{"compound": "hexagonal Sr2Th3Ge3C", "space_group": "#193", "system": "(10-11) slab", "method": "DFT (r2SCAN)", "γ_surf [J/m^2]": 0.98}
{"compound": "In8CAs7HS31", "space_group": "P1", "system": "(100) surface", "method": "r²SCAN+rVV10", "γ_surf [J/m^2]": 0.32}
{"compound": "tetragonal KIr4Al3Sn", "space_group": "#129", "system": "(001) slab", "method": "r²SCAN+rVV10", "γ_surf [J/m^2]": 0.19}
{"compound": "orthorhombic RaCoAl4", "space_group": "#51", "system": "(001) slab, non-spin-polarized", "method": "DFT (r2SCAN)", "γ_surf [J/m^2]": 0.63}
{"compound": "BaSr3Ga2Nb2O12", "space_group": "P4/nmm", "system": "(001) surface, another cut", "method": "DFT (r2SCAN)", "γ_surf [J/m^2]": 1.29}
{"compound": "Ba5Sn2O9", "space_group": "C2", "system": "(20-1) surface", "method": "DFT (r2SCAN)", "γ_surf [J/m^2]": 0.61}
{"compound": "rhombohedral La2O3", "space_group": "#167", "system": "(0001) slab", "method": "DFT (r2SCAN)", "γ_surf [J/m^2]": 1.04}
{"compound": "tetragonal BaCuN", "space_group": "#131", "system": "(100) slab", "method": "r²SCAN+rVV10", "γ_surf [J/m^2]": 0.89}
{"compound": "Pb2Bi2Te5", "space_group": "P-3m1", "system": "(0001) surface, another cut", "method": "r²SCAN+rVV10", "γ_surf [J/m^2]": 0.24}
{"compound": "tetragonal Cd4BeS5", "space_group": "#82", "system": "(310) slab", "method": "DFT (r2SCAN)", "γ_surf [J/m^2]": 0.63}
{"compound": "rhombohedral Cs11Be3Ge4F13", "space_group": "#146", "system": "(0001) slab", "method": "DFT (r2SCAN)", "remark": "may be polar", "γ_surf [J/m^2]": 0.18}
{"compound": "SiBCP", "space_group": "R3m", "system": "(11-20) surface", "method": "r²SCAN+rVV10", "γ_surf [J/m^2]": 2.45}
{"compound": "monoclinic Zn4PS2Br", "space_group": "#7", "system": "(010) slab", "method": "DFT (r2SCAN)", "γ_surf [J/m^2]": 0.30}
{"compound": "Nb3CuC2S2", "space_group": "P3m1", "system": "(10-13) surface", "method": "DFT (r2SCAN)", "γ_surf [J/m^2]": 1.38}
{"compound": "trigonal B2CN2", "space_group": "#156", "system": "(0001) slab", "method": "DFT (r2SCAN)", "γ_surf [J/m^2]": 3.28}
{"compound": "trigonal GaAl5P6", "space_group": "#157", "system": "(2-1-13) slab", "method": "r²SCAN+rVV10", "γ_surf [J/m^2]": 1.37}
{"compound": "orthorhombic Ni4PtO6", "space_group": "#70", "system": "(010) slab", "method": "r²SCAN+U", "γ_surf [J/m^2]": 1.32}
{"compound": "tetragonal Cd7Sb2Te4", "space_group": "#137", "system": "(100) slab", "method": "r²SCAN+rVV10", "γ_surf [J/m^2]": 0.42}
{"compound": "tetragonal Hf2NiRuSb2", "space_group": "#122", "system": "(102) slab, non-spin-polarized", "method": "DFT (r2SCAN)", "γ_surf [J/m^2]": 1.79}
{"compound": "orthorhombic K2Ag(HF2)I2", "space_group": "#20", "system": "(110) slab", "method": "r²SCAN+rVV10", "γ_surf [J/m^2]": 0.24}
{"compound": "K2ZrGe2O7", "space_group": "C2/c", "system": "(113) surface", "method": "r²SCAN+rVV10", "γ_surf [J/m^2]": 1.25}
{"compound": "orthorhombic BaTa2O6", "space_group": "#55", "system": "(010) slab", "method": "DFT (r2SCAN)", "γ_surf [J/m^2]": 0.89}
{"compound": "tetragonal Mg3V7C8", "space_group": "#87", "system": "(100) slab", "method": "DFT (r2SCAN)", "γ_surf [J/m^2]": 1.82}
{"compound": "tetragonal KLiTh2O5", "space_group": "#140", "system": "(001) slab, same orientation, cut at a different position", "method": "DFT (r2SCAN)", "remark": "may be polar", "γ_surf [J/m^2]": 1.77}